{"formula": "Al_3/CH3–Si(111) (one CH3 on each top-layer Si atom)", "case": "best structure from the search, no reaction with the substrate", "xc": "rev-vdW-DF2", "remark": "the same calculation in r2SCAN+rVV10 missed its lab check", "binding energy per atom relative to isolated adatoms (positive = bound) [eV]": 1.13, "single-atom removal energy, referenced to an isolated adatom on the surface [eV]": 1.94, "formation energy per atom relative to the bulk metal [eV]": 1.98, "mean adsorption energy per atom relative to free atoms (positive = exothermic) [eV]": 1.37}